Calculated properties

Calculations on C$_2$PTi$_3$ in P6$_3$/mmc, hexagonal with PET-MAD-S 1.6 (machine-learned potential) yield a C44 of 182.1 GPa, a polycrystalline Poisson's ratio ν (Hill average) of 0.199, a polycrystalline P-wave velocity of 9.211 km/s, a transverse wave speed c$_T$ in a polycrystalline solid of 5.648 km/s and a θ$_D$ from elastic constants of 816.8 K. Calculations on BaLi$_2$Sb$_2$Sr in P-3m1, trigonal with PET-OMAD-S+D3(BJ) (machine-learned potential) yield a C44 of 34.54 GPa, a polycrystalline Poisson's ratio ν (Hill average) of 0.178, a polycrystalline P-wave velocity of 3.783 km/s, a transverse wave speed c$_T$ in a polycrystalline solid of 2.368 km/s and a θ$_D$ from elastic constants of 259.0 K. Calculations on Ba$_2$CdH$_6$ in Fm-3m, cubic with optB88-vdW yield a C44 of 26.75 GPa, a polycrystalline Poisson's ratio ν (Hill average) of 0.231, a polycrystalline P-wave velocity of 3.991 km/s, a transverse wave speed c$_T$ in a polycrystalline solid of 2.360 km/s and a θ$_D$ from elastic constants of 314.4 K. Calculations on CdNa$_2$Se$_4$Si in I-42m, tetragonal with MACE-MPA-0 (machine-learned potential) yield a C44 of 1.10 GPa, a polycrystalline Poisson's ratio ν (Hill average) of 0.403, a polycrystalline P-wave velocity of 2.817 km/s, a transverse wave speed c$_T$ in a polycrystalline solid of 1.134 km/s and a θ$_D$ from elastic constants of 130.8 K. With PET-MAD-S 1.6 (machine-learned potential), we obtain for Au$_2$CaMg$_2$ in I4/mmm, tetragonal a C44 of 16.39 GPa, a polycrystalline Poisson's ratio ν (Hill average) of 0.369, a polycrystalline P-wave velocity of 3.450 km/s, a transverse wave speed c$_T$ in a polycrystalline solid of 1.574 km/s and a θ$_D$ from elastic constants of 187.5 K. With PET-OMAD-S (machine-learned potential), we obtain for MgCu2Zn4 in I4/mmm a C44 of 19.32 GPa, a polycrystalline Poisson's ratio ν (Hill average) of 0.358, a polycrystalline P-wave velocity of 4.394 km/s, a transverse wave speed c$_T$ in a polycrystalline solid of 2.068 km/s and a θ$_D$ from elastic constants of 287.3 K. With HSE, we obtain for MgHfCoGa in F-43m (remark: doubtful: a missing or small moment may come from starting with too little spin, or none) a C44 of 75.12 GPa. With GGA-PBEsol, we obtain for Hg$_2$SSe in I-42d, tetragonal a C44 of 23.27 GPa, a polycrystalline Poisson's ratio ν (Hill average) of 0.376, a polycrystalline P-wave velocity of 3.103 km/s, a transverse wave speed c$_T$ in a polycrystalline solid of 1.382 km/s and a θ$_D$ from elastic constants of 154.7 K.